ligand-loss step Al(CH3CH(CH2)CH3)Br_ads → AlBr_ads + CH3CH(CH2)CH3_ads on the Al/Sc-terminated Al3Sc(111) slab; rev-vdW-DF2; breaking Al-C bond distance at the TS 2.66 Å; TS imaginary mode frequency with a frozen slab (absolute value) 80 cm-1; total net Bader charge of the adsorbed species in the TS geometry -1.03 e; E_ZPE(TS) − E_ZPE(IS) -0.04 eV
Al(C2H5)3* → Al(C2H5)2* + C2H5* on C2H5-precovered, Al-terminated θ-CuAl2(001) (6.2 C2H5/nm²), surface cell area 1.46 nm²; rev-vdW-DF2 (remark: the surface itself rearranges; the layer rearranges into a higher form than its reference, and a lower one may exist); breaking Al-C bond distance at the TS 2.84 Å; TS imaginary mode frequency with a frozen slab (absolute value) 88 cm-1; total net Bader charge of the adsorbed species in the TS geometry -0.29 e; E_ZPE(TS) − E_ZPE(IS) 0.09 eV